First-principles data

crystal; case; functional; remark; result
non-crystalline TeO2; reaction Te-O + HF → Te-F + H-O of one molecule with one Te-O bond, single reaction site picked for a low TS: breaking bond 1.89 Å, first shell of attacked Te 4 O, first shell of leaving O 2 Te, angle at leaving atom 107°; rev-vdW-DF2 on r2SCAN+rVV10 geometries; "the same calculation in r2SCAN+rVV10 missed its lab check on reaction energies; a learned potential made the glass"; overall reaction energy from the free gas molecule and guest-free glass to the product (negative if downhill) -0.57 eV
N2H4(a) → NH2NH(a) + H(a) on Ru(0001) precovered with 2.9 trimethylenemethane/nm²; 1.02 nm² cell, tmm: trimethylenemethane; r2SCAN+rVV10//rev-vdW-DF2; the same calculation in rev-vdW-DF2 missed its lab check on clean surfaces' barriers; "activation barrier relative to the adsorbed reactant 0.77 eV; reverse activation energy relative to the separately adsorbed products 1.41 eV; transition-state destabilization relative to the clean surface, both energies referenced to the gas (positive = less stable) 0.85 eV"